DFT results

When a neutral Ca vacancy in CaH2O2 (space group P-3m1) (45-atom cell) is calculated with HLE17, the total magnetic moment per cell is 2 Bohr magnetons and the maximum atom-resolved spin moment is 0.232 Bohr magnetons. When a tellurium dopant on an iodine site in bismuth selenoiodide (space group No. 62) (1 in 8) is calculated with r2SCAN meta-GGA, the total magnetic moment per cell is 0.998 Bohr magnetons and the maximum atom-resolved spin moment is 0.444 Bohr magnetons. When a silver dopant on a zinc site in Sr2ZnTeO6 (space group No. 12) (1 in 4) is calculated with PBEsol+SOC, the total magnetic moment per cell is 0.992 Bohr magnetons, the maximum atom-resolved spin moment is 0.413 Bohr magnetons and the largest absolute orbital contribution to an atom's magnetic moment is 0.043 Bohr magnetons. We ran r²SCAN+rVV10 on neutral interstitial fluorine in Mg2HgZnS4 (space group No. 156) (32-atom cell) (remark: doubtful: the moment doesn't fit the electron count, so bands are partly filled on this k-mesh) and found that its total magnetic moment per cell is 0.556 Bohr magnetons and its maximum atom-resolved spin moment is 0.091 Bohr magnetons. We ran r²SCAN+D3(BJ) on Cu substituting for V in MgV2O5 (space group Cmcm) (1 in 12) and found that its total magnetic moment per cell is 10 Bohr magnetons and its maximum atom-resolved spin moment is 0.781 Bohr magnetons. We ran LAK on a nitrogen dopant on an oxygen site in KRhO2 (space group No. 166) (7.14% N) and found that its total magnetic moment per cell is 1 Bohr magnetons and its maximum atom-resolved spin moment is 0.309 Bohr magnetons. When Au substituting for Cd (site 1 of 4) in Mg3Cd4S6Se (space group Cm) (1 in 8) is calculated with mBEEF, the total magnetic moment per cell is 1.002 Bohr magnetons and the maximum atom-resolved spin moment is 0.259 Bohr magnetons. We ran r2SCAN meta-GGA on a tellurium dopant on a chlorine site in SrHOCl (space group No. 186) (1 in 8) and found that its total magnetic moment per cell is 1 Bohr magnetons and its maximum atom-resolved spin moment is 0.505 Bohr magnetons. When a neutral oxygen self-interstitial in barium cobaltite (space group No. 166) (30-atom cell) is calculated with HSE06 hybrid DFT, the total magnetic moment per cell is 6 Bohr magnetons and the maximum atom-resolved spin moment is 1.025 Bohr magnetons. When a tellurium dopant on an iodine site (site 2 of 2) in a sheet of Bi2SSeI2 (1 in 12) is calculated with r2SCAN meta-GGA, the total magnetic moment per cell is 1 Bohr magnetons and the maximum atom-resolved spin moment is 0.360 Bohr magnetons. When a neutral manganese-on-zinc antisite defect in ZnMnSiO5 (space group No. 2) (32-atom cell) is calculated with r2SCAN meta-GGA (remark: not the ground state), the total magnetic moment per cell is 17 Bohr magnetons and the maximum atom-resolved spin moment is 4.171 Bohr magnetons. When a neutral magnesium-on-antimony antisite defect in BaMg2Sb2 (space group No. 15) (40-atom cell) is calculated with GGA-PBEsol (remark: doubtful), the total magnetic moment per cell is 0.333 Bohr magnetons and the maximum atom-resolved spin moment is 0.031 Bohr magnetons. We ran r2SCAN meta-GGA on a neutral H interstitial in CsB3H8 (space group Cmcm) (72-atom cell) and found that its total magnetic moment per cell is 1 Bohr magnetons and its maximum atom-resolved spin moment is 0.132 Bohr magnetons. We ran HSE06 hybrid DFT on a phosphorus dopant on a sulfur site in braggite PdPt3S4 (1 in 16) (remark: doubtful) and found that its total magnetic moment per cell is 1 Bohr magnetons. When the neutral cadmium vacancy (site 6 of 7) in Cd7ZnSe5Te3 (space group No. 156) (48-atom cell) is calculated with r²SCAN+D3(BJ) (remark: doubtful), the total magnetic moment per cell is 0.137 Bohr magnetons and the maximum atom-resolved spin moment is 0.030 Bohr magnetons. We ran HSE06 hybrid DFT on a chromium dopant on a vanadium site in layered perovskite Sr2VO4 (1 in 5) and found that its total magnetic moment per cell is 6 Bohr magnetons and its maximum atom-resolved spin moment is 2.750 Bohr magnetons.